First-principles data

Within DFT-r2SCAN, YMgCuAg in F-43m is found to have a shear modulus of 18.2 GPa, a Young's modulus of 50.3 GPa, a Poisson ratio of 0.39, a density of 6.00 g/cm³, a hydrostatic bulk modulus of 73.3 GPa and a universal anisotropy index of 0.01.